{"formula": "Li1 P1 Se4 Zn1", "sg": "#82", "xc": "PET-MAD-S 1.6 (machine-learned potential)", "bulk modulus [GPa]": 28}
{"formula": "Ta3Nb3CN2", "sg": "P3m1", "xc": "MACE-MPA-0 (machine-learned potential)", "bulk modulus [GPa]": 270}
{"formula": "ordered Mg₀.₃₇₅Zn₀.₂₅Cd₀.₃₇₅Se", "sg": "#6", "xc": "PET-OMat-S (machine-learned potential)", "bulk modulus [GPa]": 47}
{"formula": "Al2 N1 P1", "sg": "#156", "xc": "MACE-MPA-0 (machine-learned potential)", "bulk modulus [GPa]": 118}
{"formula": "Al1 In2 N5 Y2", "sg": "#166", "xc": "MACE-MPA-0+D3(BJ) (machine-learned potential)", "bulk modulus [GPa]": 172}
{"formula": "Li4GeCS6", "sg": "Cm", "xc": "DFT (PBE)", "bulk modulus [GPa]": 25}
{"formula": "ordered MnZr₀.₅Ti₀.₅O₃", "sg": "#146", "xc": "SevenNet-l3i5 (machine-learned potential)", "bulk modulus [GPa]": 147}
{"formula": "TaTiC", "sg": "P-3m1", "xc": "MACE-MPA-0 (machine-learned potential)", "bulk modulus [GPa]": 192}
{"formula": "bct Sn", "sg": "#139", "case": "input structure in space group I4/mmm", "xc": "DFT-LDA", "bulk modulus [GPa]": 57, "measured": "bulk modulus 56.65 GPa (body-centered tetragonal, high-pressure phase, extrapolated to zero pressure, diamond anvil XRD)"}
{"formula": "I2 S1", "sg": "#136", "case": "constrained to the SeI₂ lattice", "xc": "rev-vdW-DF2", "bulk modulus [GPa]": 7}
{"formula": "Br1 Cs3 I2", "sg": "#123", "xc": "DFT (PBEsol)", "bulk modulus [GPa]": 14}
{"formula": "K2CdZnBi2", "sg": "P-6m2", "xc": "DFT (r2SCAN)", "bulk modulus [GPa]": 21}